Computed values

monoclinic Al$_2$NP [Cm] by r²SCAN+D4 -> electron band mass 0.41 m_0
MnAuO3 [P21/m] by LDA+U (remark: not the ground state) -> electron band mass 1.13 m_0
tetragonal ZnHgMg$_2$S$_4$ [I$\bar{4}$2m] by WC -> electron band mass 0.18 m_0
rhombohedral ZnCaPH [R$\bar{3}$m] by r2SCAN -> electron band mass 0.43 m_0
monoclinic CoAgCs$_2$I$_2$Cl$_4$ [C2/m] by PBEsol -> electron band mass 1.62 m_0
tetragonal WAg$_2$Se$_4$ [I$\bar{4}$2m], free-standing 2D crystal, 2 layers thick by HISS -> electron band mass 0.56 m_0
ZrRuIrAl [F-43m] by r2SCAN (remark: doubtful: the gap is so narrow that the bands may be inverted) -> electron band mass 0.11 m_0
half-Heusler CoNbGe by r2SCAN -> electron band mass 0.46 m_0
tetragonal zirconium germanate [I4$_1$/amd] by PBEsol -> electron band mass 0.57 m_0
monoclinic Al$_2$Ag$_2$S$_3$O [C2] by HSE06 -> electron band mass 0.30 m_0
monoclinic HgPb$_2$S$_3$ [C2/m] by HSE06 -> electron band mass 0.21 m_0
monoclinic Ga$_2$In$_2$SSe$_3$ [Pm], free-standing 2D crystal, 2 layers thick by mTASK -> electron band mass 0.25 m_0
RbSrSb [P4/nmm] by TASK -> electron band mass 0.77 m_0
calcite-type indium borate [R$\bar{3}$c] by mBJ -> electron band mass 0.49 m_0
triclinic GaRbF$_3$ [P$\bar{1}$] by r2SCAN (remark: doubtful) -> electron band mass 1.07 m_0
monoclinic ZrTl$_2$Cl$_4$Br$_2$ [C2/m] by GLLB-SC -> electron band mass 2.15 m_0